Within HSE06, the B–B complex (B_Al–B_Al) in wurtzite aluminum nitride (P63mc) (charge -1, spin 1/2, about C1 symmetry, nucleus: Al with 4 N at 1.88 to 1.93 Å, 2.47 Å from the atom with the most spin) (remark: this charge is never the stable one; the isotropic part lacks core polarization) is found to have an aluminum-27 A-tensor principal value closest to zero of 1.01 MHz, a ²⁷Al principal hyperfine constant A_ii (middle in magnitude) of -16.4 MHz and a principal ²⁷Al hyperfine coupling of largest magnitude of -16.7 MHz. The Mg–Si complex (Mg_Al–Si_Al) in α-aluminum oxide (R-3c) (charge +1, spin 1/2, about C1 symmetry, nucleus: Al with 6 O at 1.83 to 1.98 Å, 1.87 Å from the atom with the most spin) was studied in HSE06 (remark: the isotropic part lacks core polarization), where its aluminum-27 A-tensor principal value closest to zero equals -22.0 MHz, its ²⁷Al principal hyperfine constant A_ii (middle in magnitude) equals -24.6 MHz and its principal ²⁷Al hyperfine coupling of largest magnitude equals -25.1 MHz.